DFT results

Crystal & Functional & E$_{act}$ vs. separately adsorbed reactants [eV] \\
\hline
the reaction NH2* + O* → NH* + OH* on Mo(321) & RPBE//rev-vdW-DF2 & 1.27 \\